Simulation summary

| Formula | Space group | Case | Method | Remark | Result |
|---|---|---|---|---|---|
| Pt2Ga2Al | P-3m1 | Sn substituting for Ga, 1 in 18 | DFT (PBEsol) | - | density of states within about 0.4 eV of the Fermi energy 0.201 states/eV per atom |
| orthorhombic Au6Cu5 | Immm, #71 | Cd(Au) (next to 5 Au and 6 Cu), 1/18 substitution | OFR2 | - | density of states within about 0.4 eV of the Fermi energy 0.298 states/eV per atom |
| hexagonal Sc3Sb2Te | P63/mmc, #194 | - | HISS | - | density of states within about 0.4 eV of the Fermi energy 0.315 states/eV per atom |
| 2H-niobium diselenide | - | Pd(Nb), 1/8 substitution | GFN1-xTB (tight binding) | doubtful: it relaxed to a cell whose proportions differ from the given one's by over 8% | density of states within about 0.4 eV of the Fermi energy 0.797 states/eV per atom |
| CaMg5Sc4 | P4/mmm | La substituting for Sc (next to 8 Mg and 6 Sc), 1 in 16 | rev-vdW-DF2 | - | density of states within about 0.4 eV of the Fermi energy 1.025 states/eV per atom |
| monoclinic RhAu2Bi4 | C2/m, #12 | - | DFT (r2SCAN) | - | density of states within about 0.4 eV of the Fermi energy 0.445 states/eV per atom |
| tetragonal CrPd14Ag | P4/mmm, #123 | B(i)^×, 32-atom supercell | hybrid DFT (HSE06) | - | density of states within about 0.4 eV of the Fermi energy 0.552 states/eV per atom; spin polarisation near the Fermi level 46.62 %; net spin magnetization integrated over the cell 1.595 Bohr magnetons; maximum local spin moment 3.554 Bohr magnetons |
| TaCoTe2 | P21/c | Se substituting for Te (5-fold site), 1 in 16 | HSE06+D3(BJ) | - | density of states within about 0.4 eV of the Fermi energy 0.191 states/eV per atom |
| hexagonal Hf6MnP2 | P-62m, #189 | - | hybrid DFT (HSE06) | - | density of states within about 0.4 eV of the Fermi energy 0.411 states/eV per atom; spin polarisation near the Fermi level 1.42 %; maximum local spin moment 2.933 Bohr magnetons |
| tetragonal RuIr6Ga | P4/mmm, #123 | Hg(Ga), 1/4 substitution | hybrid DFT (HSE06) | - | density of states within about 0.4 eV of the Fermi energy 0.497 states/eV per atom |
| tetragonal Nb3Cu | P4/nmm, #129 | Cu(Nb)^× (next to 1 Cu and 13 Nb), 32-atom supercell | hybrid DFT (HSE06) | - | density of states within about 0.4 eV of the Fermi energy 0.642 states/eV per atom |
| B1 indium arsenide | - | Au(In), 1/27 substitution | HISS | doubtful | density of states within about 0.4 eV of the Fermi energy 0.369 states/eV per atom |